Co3GeSi2Ti3 (P-62m, No. 189) | SCAN | D(E) averaged from about 0.2 eV below to about 0.2 eV above EF 0.650 states/eV per atom
AgSn (R-3m, No. 166), keeping the AgAl lattice | revPBE | D(E) averaged from about 0.2 eV below to about 0.2 eV above EF 0.302 states/eV per atom
NiS2Se2Ti2 (Cm, No. 8), uniaxially strained by -2% along [100] | GFN1-xTB (tight binding) (remark: doubtful: it relaxed to a cell whose proportions differ from the given one's by over 8%) | D(E) averaged from about 0.2 eV below to about 0.2 eV above EF 1.741 states/eV per atom | E_strained − E_unstrained 0.920 meV/atom | axial stress under uniaxial loading (tensile positive) -1.146 GPa
HfS4Sn (Cmmm, No. 65) | DFT (PBEsol) | D(E) averaged from about 0.2 eV below to about 0.2 eV above EF 0.075 states/eV per atom
InTe (Fm-3m), at 1 GPa | WC+SOC | D(E) averaged from about 0.2 eV below to about 0.2 eV above EF 0.484 states/eV per atom
HfIn3N4 (Pm-3m, No. 221) | DFT (PBE) | D(E) averaged from about 0.2 eV below to about 0.2 eV above EF 0.267 states/eV per atom
Nb2Se5 (I4/mmm, No. 139) | DFT (PBE) | D(E) averaged from about 0.2 eV below to about 0.2 eV above EF 0.531 states/eV per atom
Co3HgC (Pm-3m) | PW91 | D(E) averaged from about 0.2 eV below to about 0.2 eV above EF 1.099 states/eV per atom | spin polarisation of the electronic states near the Fermi level -53.83 % | maximum site-projected spin moment 0.456 Bohr magnetons
Al4NbTa3 (I4/mmm, No. 139), keeping the Ta3NbRu4 lattice | DFT (PBE) | D(E) averaged from about 0.2 eV below to about 0.2 eV above EF 0.701 states/eV per atom
zeta′-Au5Sn, ε_biax = +1.5% in the (0001) plane, all other strains zero | r2SCAN meta-GGA | D(E) averaged from about 0.2 eV below to about 0.2 eV above EF 0.281 states/eV per atom
HgS2Sn (P4/mmm, No. 123) | DFT (PBEsol) | D(E) averaged from about 0.2 eV below to about 0.2 eV above EF 0.238 states/eV per atom
Al3Cu (P4/mmm, No. 123) | r2SCAN meta-GGA | D(E) averaged from about 0.2 eV below to about 0.2 eV above EF 0.281 states/eV per atom | average Fermi velocity 10.66 10⁵ m/s | VRH shear modulus G 60.74 GPa | Young's modulus E in the Hill approximation 153.0 GPa | energy relative to the C2/m phase -47.48 meV/atom | Poisson's ratio (Voigt–Reuss–Hill average) 0.259
C2Zr3 (P63/mmc, No. 194) | DFT-LDA | D(E) averaged from about 0.2 eV below to about 0.2 eV above EF 0.219 states/eV per atom
NbS2Se2Sn (P3m1, No. 156) | r2SCAN meta-GGA | D(E) averaged from about 0.2 eV below to about 0.2 eV above EF 0.389 states/eV per atom
In6Sn (C2/m, No. 12), ε_biax = +1.5% in the (001) plane, all other strains zero | DFT (PBE) (remark: doubtful: the k-mesh, or the interpolation on it, may be too coarse) | D(E) averaged from about 0.2 eV below to about 0.2 eV above EF 0.442 states/eV per atom
TiSe (P63/mmc), +2.4% biaxial strain in the (0001) plane | WC | D(E) averaged from about 0.2 eV below to about 0.2 eV above EF 0.716 states/eV per atom | average Fermi velocity 2.534 10⁵ m/s
Mo3N2W (Imm2, No. 44) | DFT (PBEsol) | D(E) averaged from about 0.2 eV below to about 0.2 eV above EF 0.539 states/eV per atom
MoRu6W (P-6m2, No. 187), biaxially strained by +1% in the (0001) plane | r2SCAN+SOC | D(E) averaged from about 0.2 eV below to about 0.2 eV above EF 0.983 states/eV per atom
CCo2FeSn (P4/mmm, No. 123), biaxially strained by +1.5% in the (001) plane | DFT (PBE) (remark: doubtful) | D(E) averaged from about 0.2 eV below to about 0.2 eV above EF 0.689 states/eV per atom | spin polarisation of the electronic states near the Fermi level -12.22 %
P (Cmce, No. 64) | PBEsol+D3(BJ) | D(E) averaged from about 0.2 eV below to about 0.2 eV above EF 0.052 states/eV per atom
NbO5W (Amm2, No. 38) | DFT-LDA (remark: doubtful: this method may have relaxed the cell to another structure than the given one) | D(E) averaged from about 0.2 eV below to about 0.2 eV above EF 0.345 states/eV per atom
GeIr3Si2Ti3 (P-62m, No. 189) | r2SCAN+rVV10 | D(E) averaged from about 0.2 eV below to about 0.2 eV above EF 0.584 states/eV per atom
AgCo4Cu3 (I4/mmm, No. 139), uniaxially strained by +1.6% along [001] | DFT (PBE) | D(E) averaged from about 0.2 eV below to about 0.2 eV above EF 0.979 states/eV per atom | spin polarisation of the electronic states near the Fermi level -70.51 % | maximum site-projected spin moment 1.811 Bohr magnetons | E_strained − E_unstrained 0.730 meV/atom
V2Se5 (I4/mmm), at 6 GPa | WC (remark: doubtful: the average over energy may be far from the value at the Fermi level itself, and can even change the other way) | D(E) averaged from about 0.2 eV below to about 0.2 eV above EF 0.721 states/eV per atom